{"formula": "orthorhombic Al₂Ir", "sg": "Pmmm, orthorhombic", "xc": "HSE12s", "DOS near EF (about ±0.2 eV) [states/eV per atom]": 0.241}
{"formula": "monoclinic Li₂In₂Se₃Te", "sg": "C2, monoclinic", "xc": "HISS", "calculated direct gap Eg,dir [eV]": 2.700}
{"formula": "orthorhombic Ca₂SiO₄ (dicalcium silicate)", "sg": "Pbam, orthorhombic", "xc": "rigid-ion Morse (force field)", "arithmetic mean of the Voigt and Reuss shear moduli [GPa]": 78.50, "Young's modulus (Voigt–Reuss–Hill average) [GPa]": 200.6, "νH": 0.278, "polycrystalline longitudinal sound velocity [km s⁻¹]": 8.499, "polycrystalline shear wave velocity [km s⁻¹]": 4.714, "elastic Debye temperature θD [K]": 691.3, "experiment": "Ca2SiO4 (phase not stated): Young's modulus = 140 GPa"}
{"formula": "orthorhombic IrAsTe", "sg": "Pmn2₁, orthorhombic", "xc": "r2SCAN meta-GGA", "elastic Debye temperature θD [K]": 347.8}
{"formula": "monoclinic CsRbH₄N₂", "sg": "Pm, monoclinic", "case": "biaxially strained by +3% in the (001) plane", "xc": "r2SCAN meta-GGA", "remark": "without LO-TO splitting", "ω_max(Γ) [cm-1]": 3446}
{"formula": "monoclinic ZrTiZn₁₀", "sg": "C2/m, monoclinic", "xc": "DFT-LDA", "remark": "doubtful: it includes the strain energy of another functional's geometry", "mixing enthalpy with respect to Cmmm TiZn₅ and Cmmm ZrZn₅ [meV per atom]": 6.555}
{"formula": "monoclinic PdSiS₃", "sg": "C2/m, monoclinic", "case": "ε_[010] = -0.75%, uniaxial", "xc": "rVV10", "strain energy [meV per atom]": 0.486, "σ (uniaxial, tension positive) [GPa]": -0.982}
{"formula": "Hf3N4", "sg": "Pnma", "xc": "r2SCAN meta-GGA", "formation energy from the elements [eV/atom]": -1.87}